Calculated properties

Compound & Space group & System & Functional & Remark & Result \\
\hline
stannite-type Cu$_2$HgSiTe$_4$ & - & +3% biaxial strain in the (110) plane, other dimensions held & DFT (PBEsol) & without LO-TO splitting & highest optical phonon frequency at Γ 321 cm⁻¹ \\
Ag2 Pd1 & P$\bar{3}$m1, No. 164 & - & DFT (PBEsol) & - & volume per atom 16 Å³ per atom \\